First-principles data

| Compound | System | Theory | Remark | Result |
|---|---|---|---|---|
| one incorporated water molecule, molecular or as an OH pair, in amorphous In-Zn-O with atomic ratio In:Zn = 1:3 | μe at the CBM, H2O(g) reference | hybrid DFT (HSE06) | a learned potential made the glass; not checked against measurements, and a related check on crystals missed; without dispersion | standard deviation over sites beside voids of the formation energy (charge 0, as two hydroxyls) 0.32 eV |
| an interstitial O2 molecule in amorphous In-Zn oxide (In:Zn = 1:2) | Fermi level at the conduction band minimum, against O2 gas | HISS | a learned potential made the glass; not checked against measurements, and a related check on crystals missed; without dispersion | standard deviation over sites beside voids of the formation energy (charge 0) 0.63 eV |